Simulation summary

Ca2CdZnO2S2 (space group P3m1, No. 156) was studied in r²SCAN+rVV10, where its ΔHf equals -2.05 eV atom⁻¹.

KNaPH (space group P3m1, No. 156) was studied in AM05, where its ΔHf equals -0.35 eV atom⁻¹.

CaNi2Sb2 (space group C2/m, No. 12) was studied in DFT-HSE06 (remark: doubtful: it includes the strain energy of another functional's geometry), where its ΔHf equals -0.58 eV atom⁻¹.

Within optB88-vdW, La3Pd4Ag4 (space group Immm, No. 71) (remark: doubtful: it includes the strain energy of another functional's geometry) is found to have a ΔHf of -0.55 eV atom⁻¹.

SrWF6 (space group Fm-3m, No. 225) (input cell with Fm-3m symmetry) was studied in DFT (LDA), where its ΔHf equals -3.05 eV atom⁻¹.

Hg8SeTe7 (space group Pmm2, No. 25) was studied in DFT (LDA) (remark: doubtful: it includes the strain energy of another functional's geometry), where its ΔHf equals -0.13 eV atom⁻¹.

Within MS-PBEl, Ru3Ir4Co (space group Amm2, No. 38) (remark: doubtful: it includes the strain energy of another functional's geometry) is found to have a ΔHf of 0.02 eV atom⁻¹.

C6H8Cl4Hg2N2 (space group P-1, No. 2) was studied in rVV10, where its ΔHf equals -0.31 eV atom⁻¹.